First-principles data

r2SCAN+rVV10 gives SiMe3Cl adsorbed on fluorinated β-Ga2O3(010), with 2.9 terminal F and 8.7 bridging F per nm² (coverage 0.73 per nm², reacted: split into SiC3H9 (on F) and Cl (on Ga), 1 Si-Cl bond opened) (remark: not checked against measurements; the surface is metastable, as it has a lower form; other products may be lower) a reactive adsorption energy from the gas (negative if exothermic) of -1.94 eV.

r2SCAN+rVV10 predicts that PH3/fluorinated rutile-SnO2(110) (F_t 4.7 nm⁻², F_br 4.7 nm⁻²) (coverage 0.78 per nm², reacted: PH3F (with F from the surface, on F)) (remark: not checked against measurements; electrons probably enter the slab's conduction band, so it's sensitive to the cell and method; depends on the slab's thickness; other products may be lower) has a reactive adsorption energy from the gas (negative if exothermic) of -0.48 eV.

RPBE-D3//r2SCAN+rVV10 predicts that C2H2 adsorbed on the α-cristobalite SiO2 (101) surface with 2.4 OSiMe3 nm⁻² and 2.4 OH nm⁻² (coverage 0.61 per nm², reacted: C3H5 (with CH3 from the surface, on Si)) (remark: not checked against measurements; one of several forms of this termination; other products may be lower) has a reactive adsorption energy from the gas (negative if exothermic) of -1.87 eV.

vdW-DF2 predicts that InCl3/Co(0001), clean surface (coverage 1.19 per nm², reacted: split into In (on Co) and 3 × Cl (on Co), 3 In-Cl bonds opened) (remark: the same calculation in r2SCAN+rVV10 missed its lab check; counts from the monomer, though the vapour can be largely dimers; other products may be lower) has a reactive adsorption energy from the gas (negative if exothermic) of -3.04 eV.

r2SCAN+rVV10 predicts that GaEt3 adsorbed on Si(100)-(2×1), with one F on each dimer atom (coverage 0.85 per nm², reacted: split into GaC4H10F (with F from the surface, unbound) and C2H5 (on Si), 1 Ga-C bond opened) (remark: not checked against measurements; other products may be lower) has a reactive adsorption energy from the gas (negative if exothermic) of -1.68 eV.

HSE06-D3//r2SCAN+rVV10 predicts that the H2O2/AlN(10-10) adsorption system with a bare substrate (coverage 1.08 per nm², reacted: split into O2 (on Al) and 2 × H (on N), 2 O-H bonds opened) (remark: not checked against measurements; other products may be lower) has a reactive adsorption energy from the gas (negative if exothermic) of -4.28 eV.

RPBE-D3//r2SCAN+rVV10 predicts that the SiH2Cl2/InP(110) adsorption system with a bare substrate (coverage 0.68 per nm², reacted: split into SiH2Cl (on P) and Cl (on In), 1 Si-Cl bond opened) (remark: the same calculation in r2SCAN+rVV10 missed its lab check; other products may be lower) has a reactive adsorption energy from the gas (negative if exothermic) of -1.16 eV.

r2SCAN+rVV10 gives AlMe3 adsorbed on bare wurtzite ZnO(10-10) (coverage 0.75 per nm², reacted: split into AlC2H6 (on O and Zn) and CH3 (on Zn), 1 Al-C bond opened) (remark: not checked against measurements; counts from the monomer, though the vapour can be largely dimers; other products may be lower) a reactive adsorption energy from the gas (negative if exothermic) of -2.85 eV.

r2SCAN+rVV10 predicts that SiH3 over Ru(0001) partly covered by a (2×2) O adlayer of one-quarter monolayer in hcp threefold hollows (coverage 0.99 per nm², reacted: split into SiH2 (on O and Ru) and H (on Ru), 1 Si-H bond opened) (remark: not checked against measurements; other products may be lower) has a reactive adsorption energy from the gas (negative if exothermic) of -4.13 eV.

RPBE predicts that F2 adsorbed on the clean Si-Co-Si-terminated CoSi2(111) surface (coverage 0.91 per nm², reacted: split into 2 × F (on Si), 1 F-F bond opened) (remark: not checked against measurements) has a reactive adsorption energy from the gas (negative if exothermic) of -7.26 eV.

vdW-DF2 predicts that W(NtBu)2(NMe2)2 adsorbed on bare W(110) (coverage 0.67 per nm², reacted: split into WC10H24N3 (on W) and C2H6N (on W), 1 W-N bond opened) (remark: the same calculation in r2SCAN+rVV10 missed its lab check; other products may be lower) has a reactive adsorption energy from the gas (negative if exothermic) of -3.11 eV.

RPBE-D3//r2SCAN+rVV10 gives amorphous InGaZnO4 bearing 6.9 OH per nm², with adsorbed H2S (coverage 0.86 per nm², reacted: split into SH (on Zn) and H (on O), 1 S-H bond opened) (remark: not checked against measurements; one small patch, and a learned potential made the glass; the surface is metastable, as it has a lower form; other products may be lower) a reactive adsorption energy from the gas (negative if exothermic) of -1.15 eV.

r2SCAN+rVV10 predicts that XeF2 on hydroxylated monoclinic ZrO2(-111) with 4.5 bridging OH per nm² (coverage 0.75 per nm², reacted: split into Xe (unbound) and 2 × F (on Zr), 2 Xe-F bonds opened) (remark: not checked against measurements; other products may be lower) has a reactive adsorption energy from the gas (negative if exothermic) of -3.25 eV.

HSE06-D3//r2SCAN+rVV10 gives F2 adsorption on chlorinated monoclinic HfO2(-111) bearing 2.3 μ1-Cl and 6.9 μ2-Cl per nm² (coverage 0.76 per nm², reacted: split into 2 × F (on Hf), 1 F-F bond opened) (remark: not checked against measurements; other products may be lower) a reactive adsorption energy from the gas (negative if exothermic) of -4.62 eV.

ωB97M-V//r2SCAN+rVV10 predicts that SiMe3Cl adsorbed on bare bixbyite Y2O3(111) (coverage 0.52 per nm², reacted: split into SiC3H9 (on O and Y) and Cl (on Y), 1 Si-Cl bond opened) (remark: not checked against measurements; other products may be lower) has a reactive adsorption energy from the gas (negative if exothermic) of -3.94 eV.

HSE06-D3//r2SCAN+rVV10 gives SiH2I2/Ge(100)-(2×1)-Cl (one Cl bonded to each dimer atom) (coverage 0.78 per nm², reacted: split into SiH2ClI (with Cl from the surface, unbound) and I (on Ge), 1 I-Si bond opened) (remark: not checked against measurements; other products may be lower) a reactive adsorption energy from the gas (negative if exothermic) of -0.92 eV.